First-principles data

Zr3CN2 (P6322); MACE-MPA-0 (machine-learned potential); Voigt–Reuss–Hill shear modulus: 139.3 GPa; VRH-averaged elastic modulus E: 344.9 GPa; maximum phonon frequency at Γ (simulation cell): 626.6 1/cm; enthalpy of mixing ΔH_mix from the P63/mmc end members ZrN and ZrC: -47.58 meV/atom
SnGeO2 (P4mm); LDA; Voigt–Reuss–Hill shear modulus: 32.30 GPa; VRH-averaged elastic modulus E: 81.12 GPa; Poisson's ratio from the Hill-averaged bulk and shear moduli: 0.256
Ga2Al4SbPAs4 (C222); GFN1-xTB (tight binding); Voigt–Reuss–Hill shear modulus: 27.48 GPa; VRH-averaged elastic modulus E: 72.29 GPa; maximum phonon frequency at Γ (simulation cell): 406.5 1/cm; Poisson's ratio from the Hill-averaged bulk and shear moduli: 0.315; Vickers hardness (empirical model): 4.150 GPa; polycrystalline longitudinal sound velocity: 4.902 km s⁻¹
Li2NaN3C3O3 (Cm); PBE; Voigt–Reuss–Hill shear modulus: 7.19 GPa; VRH-averaged elastic modulus E: 19.15 GPa; maximum phonon frequency at Γ (simulation cell): 2250 1/cm; enthalpy of mixing ΔH_mix from the R3m end members NaNCO and LiNCO: 5.065 meV/atom; Poisson's ratio from the Hill-averaged bulk and shear moduli: 0.332; polycrystalline longitudinal sound velocity: 3.993 km s⁻¹